First-principles data

Crystal; Symmetry; System; Functional; Result
Rh2O3(II)-type Fe₂O₃; -; under uniaxial strain of +1% in the [100] direction; PET-OMat-S (machine-learned potential); "ΔE vs. the undeformed cell 0.629 meV/atom; uniaxial normal stress (compression negative) 1.996 GPa"
molybdenum tungsten oxide MoWO₆; #99; under uniaxial strain of -2.4% in the [110] direction; SevenNet-l3i5 (machine-learned potential); "ΔE vs. the undeformed cell 11.40 meV/atom; uniaxial normal stress (compression negative) -10.31 GPa"
MnCo₃ intermetallic; #194; -1% biaxial strain parallel to (0001); MEAM (force field); "ΔE vs. the undeformed cell 2.360 meV/atom; average in-plane stress (σxx + σyy)/2 (tensile > 0) -3.450 GPa"
thallium indium chloride TlInCl₆; #5; under biaxial strain of -3.6% in the (001) plane, other dimensions fixed; rev-vdW-DF2; "ΔE vs. the undeformed cell 13.93 meV/atom; average in-plane stress (σxx + σyy)/2 (tensile > 0) -2.162 GPa"